gas-phase dissociative electron attachment e⁻ + GeCp2 → GeCp⁻ (rearranged) + Cp by B2GP-PLYP-D3(BJ)//ωB97X-D3(BJ) (remark: not checked against measurements) => thermochemical threshold energy at 0 K 2.28 eV
the third transition state in the aqueous cleavage of the Ge-O bond of Ge(OH)3-OGeH3 (a cluster model of GeO2) by HF, 3 further explicit waters, etchant at 1 mol/L, associative path; at this point: Ge-O breaks by ωB97M-V/SMD//B3LYP-D4 => Ge-O Wiberg bond order (bond to the leaving group) 0.07, intrinsic atomic orbital charge on the central Ge 1.81 e, intrinsic atomic orbital charge on the leaving O -0.85 e
adsorbate-free W(110), surface W atom (bonded to 10 W, and to 2 C of the adsorbate; 0.1 Å above the adsorbate-free surface's top heavy atom) beside reacted thiophene (split into C4H4 (on W) and S (on W)), coverage 0.88 per nm² by r2SCAN on r2SCAN+rVV10 geometries (remark: other products may be lower) => Bader charge of W (ground state) 0.25 e, Bader charge of W (with the core hole, counting its charge) -0.33 e
Si-N bond breaking by H2O (aqueous, Si3N4 cluster model Si(NH2)F2-NHSiH3), 3 further explicit waters, in pure water, associative path by r2SCAN-D4/SMD//B3LYP-D4 (remark: this method missed its lab check; in ωB97M-V/SMD it lies below a neighboring minimum, so is no barrier from that side) => Gibbs energy of the third transition state relative to the separated reactants (2 H transfers, 25 °C) 12.7 kJ/mol
unpassivated clean GaN(10-10) surface, neutral Zn atom on Ga's site, 1.32 nm² cell by r2SCAN+rVV10 (remark: this method missed its lab check; a carrier lies partly on the slab's underside) => segregation energy from the sixth atomic layer to the top atomic layer (negative if favourable) -1.13 eV, segregation energy from the sixth atomic layer to the second atomic layer (negative if favourable) 0.03 eV, segregation energy from the sixth atomic layer to the third atomic layer (negative if favourable) -0.32 eV, segregation energy from the sixth atomic layer to the fourth atomic layer (negative if favourable) -0.06 eV
S-site Re in free-standing 2H-MoS₂ single layer by r2SCAN+rVV10 + spin-orbit coupling (remark: such values missed their lab check) => transition level above valence band (+1/0) 0.01 eV, transition level below conduction band (+1/0) 1.72 eV, transition level relative to the vacuum level (+1/0) -6.12 eV, transition level above valence band (0/-1) 1.90 eV, transition level below conduction band (0/-1) -0.17 eV, transition level relative to the vacuum level (0/-1) -4.23 eV
Hf0.5Zr0.5O2 with the monoclinic P21/c structure, Pb acceptors on 3.12% of the cation sublattice, O-site vacancies (1.56%) providing charge compensation, stress-free, one quasi-random Zr16Hf15PbO63 cell by r2SCAN+rVV10 => density 8.002 g/cm³, effective polar phonon frequency 340 cm-1
dried non-crystalline SiO2 with strained, surface-exposed Si and free OH at an areal density of 1.4 nm⁻², C atom (bonded to 3 H and N; C-N 1.50 Å) of intact adsorbed Hf(NEtMe)4, coverage 0.69 per nm² by PBEsol ΔSCF on r2SCAN+rVV10 geometries (remark: not checked against measurements; one small patch, and a learned potential made the glass; the surface is metastable, as it has a lower form; at best metastable, as a reacted form is lower) => core-level C 1s binding-energy shift (relative to C bonded to 3 H and N in gaseous Hf(NEtMe)4) 0.64 eV
amorphous Si2N2O with 1.7 NH2, 3.4 OH and 3.4 NH per nm², reaction N-H* + Si2H6 → N-SiH2(SiH3)* + H2, 1.18 nm² cell by r2SCAN+rVV10 (remark: this method missed its lab check on barriers; its edge-sharing tetrahedra may be unusually reactive; one patch of a glass that a learned potential made; the slab has a lower form) => activation barrier (from the adsorbed state) 1.57 eV, transition-state energy (relative to the separated reactants) 1.10 eV
CHCO(ads) → CH(ads) + CO(ads) on Ru(10-11) by RPBE//rev-vdW-DF2 (remark: not checked against measurements) => reaction energy (each species adsorbed separately) -1.37 eV
Mo (Im-3m, cubic), in uniaxial strain normal to (100), lateral lattice held by DFT-PBEsol (remark: past the first instability in r2SCAN) => true tensile stress (at 30% tensile strain) 46.2 GPa, true tensile stress (at 33% tensile strain) 45.7 GPa, true tensile stress (at 36% tensile strain) 44.8 GPa
amorphous mixed oxide of indium, gallium and zinc in the atomic proportions 2:1:2, Zn atom (with a share of the trapped electrons; neighbours O at 1.94, 1.99 and 2.17 Å; nearest metal In at 2.54 Å; 3.84 Å from the defect) at interstitial H (charge -1; as a hydroxyl; nearest metals Zn at 2.4 Å, In at 2.5 Å, Zn at 2.7 Å, Zn at 2.7 Å and In at 2.9 Å) by r2SCAN ΔSCF (remark: not checked against measurements; a learned potential made the glass; metals trap two of the electrons, and in HSE06 such forms are almost never as stable as charge +1; includes a lasting rearrangement of the glass; without the cell's charged background, about 0.2 eV higher per unit of positive charge) => core-level Zn 2p binding-energy shift (relative to its element's mean in the defect-free film) -0.08 eV